Calculated properties

Cu on Mg's site in MgO [Fm-3m] (charge 0, spin 1/2, about D4h symmetry, nucleus: Mg with 6 O at 2.09 to 2.17 Å, 4.2 Å from the atom with the most spin, mean of 2 alike) was studied in DD-PBE0 on HSE06 geometries (remark: the isotropic part lacks core polarization), where its isotropic part of the ²⁵Mg hyperfine tensor equals -1.25 MHz and its axial component b of the ²⁵Mg hyperfine tensor (A∥ = A_iso + 2b) equals -0.23 MHz.
Mg on Hf's site next to N on O's site in HfZrO4 [Pc] (polar orthorhombic phase, Hf and Zr in alternate (001) planes, charge +2, spin 1/2, on the O site with 2 Hf and 1 Zr at a mean 2.11 Å, about C1 symmetry, nucleus: Mg with 6 O at 1.93 to 2.33 Å and 1 N at 2.30 Å, part of the defect, 2.3 Å from the atom with the most spin) was studied in PBEsol on HSE06 geometries (remark: the isotropic part lacks core polarization), where its isotropic part of the ²⁵Mg hyperfine tensor equals 0.57 MHz and its axial component b of the ²⁵Mg hyperfine tensor (A∥ = A_iso + 2b) equals 0.20 MHz.